Within WC, TiNiSi4 [No. 166] (uniaxial strain ∥ [11-20]: +1.5%) is found to have a calculated energy gap of 0.00 eV. Within GGA-PBEsol, Sr3Al2S6 [No. 139] is found to have an incompressibility of 60 GPa.